According to HSE06, GdZn7TiV15O48 (space group P1, #1) has a calculated energy gap of 3.69 eV. According to r2SCAN+rVV10, CsBa12O12 (space group Fmmm, #69) has a bulk modulus B of 28 GPa.